{"formula": "SrRaBr4", "sg": "R-3m", "case": "neutral interstitial Sr, 24 atoms per supercell, pure elements as reference", "xc": "HSE06", "remark": "doubtful: it includes the strain energy of another functional's geometry", "ΔEf [eV]": 2.36}